First-principles data

DFT-PBEsol run on (101)-oriented tetragonal Fe2Al surface (I4/mmm, #139), 13.6 Å film finished: DOS within ~0.2 eV of EF = 0.797 states/eV per atom, spin polarisation of the electronic states near the Fermi level = 4.27 %, maximum local spin moment = 2.526 μB
hybrid DFT (HSE06) run on (110)-oriented tetragonal Sc5Pt4Ga surface (P4/mmm, #123), 4.6 Å film finished: DOS within ~0.2 eV of EF = 0.548 states/eV per atom
DFT-PBEsol run on (010)-oriented orthorhombic Ca6AgGa5 surface (Cmmm, #65), 23.0 Å film finished: DOS within ~0.2 eV of EF = 0.605 states/eV per atom
vdW-DF-C09 run on (10-10)-oriented trigonal Ta3W4Mo2 surface (P-3m1, #164), 7.8 Å film finished: DOS within ~0.2 eV of EF = 0.935 states/eV per atom
r2SCAN+SOC run on (110)-oriented tetragonal VRh4Pt4 surface (I4/mmm, #139), 17.3 Å film finished: DOS within ~0.2 eV of EF = 0.866 states/eV per atom
hybrid DFT (HSE06) run on Hf4In2BN (P-3m1), (10-10) surface, 14.4 Å film finished: DOS within ~0.2 eV of EF = 0.382 states/eV per atom
WC run on MoFe4 (I4/mmm) finished: DOS within ~0.2 eV of EF = 0.672 states/eV per atom, spin polarisation of the electronic states near the Fermi level = 17.08 %, maximum local spin moment = 2.502 μB
hybrid DFT (HSE06) run on ZrCuGa (F-43m), (110) surface, 12.5 Å film finished: DOS within ~0.2 eV of EF = 0.282 states/eV per atom
BEEF-vdW run on (101)-oriented tetragonal Y3CuZn2 surface (P4/mmm, #123), 13.2 Å film finished: DOS within ~0.2 eV of EF = 0.987 states/eV per atom
r2SCAN+SOC run on (11-20)-oriented hexagonal Hf4C2AsSe surface (P-6m2, #187), 5.1 Å film finished: DOS within ~0.2 eV of EF = 0.565 states/eV per atom
SOGGA run on (11-20)-oriented trigonal La3GeS2 surface (P-3m1, #164), 10.6 Å film finished: DOS within ~0.2 eV of EF = 0.491 states/eV per atom
DFT (r2SCAN) run on (10-11)-oriented rhombohedral V7Co6 surface (R-3m, #166), 4.0 Å film finished: DOS within ~0.2 eV of EF = 1.566 states/eV per atom
DFT (r2SCAN) run on (100)-oriented tetragonal CsCuCoS2 surface (I-4m2, #119), 3.8 Å film finished: DOS within ~0.2 eV of EF = 0.295 states/eV per atom, maximum local spin moment = 1.513 μB
rev-vdW-DF2 run on Y2IrGe, (010) film, about 8 Å thick (on the ordered crystal's own axes) finished: DOS within ~0.2 eV of EF = 0.806 states/eV per atom
DFT (r2SCAN) run on (100)-oriented orthorhombic Ca2MgPt2 surface (Immm, #71), 4.3 Å film (remark: doubtful) finished: DOS within ~0.2 eV of EF = 0.468 states/eV per atom
hybrid DFT (HSE06) run on SrCa2Zn2, (100)-oriented film, about 9 Å thick (on the ordered crystal's own axes), with Mg for the outermost Ca (remark: doubtful) finished: DOS within ~0.2 eV of EF = 0.598 states/eV per atom